InGaZnO4 (amorphous, low density, 5.24 g/cm³), In atom (bonded to 5 O at 2.02 to 2.36 Å), defect-free, melt-quenched sample 4 by DFT-r2SCAN (remark: such values missed their lab check, which had only other elements; a learned potential made the glass) → ¹¹⁵In NQCC (C_Q) 147 MHz, quadrupolar asymmetry parameter η_Q 0.55